{"compound": "(101)-oriented MnP-type platinum monogermanide surface", "method": "r²SCAN", "E_vac − E_F [eV]": 5.02}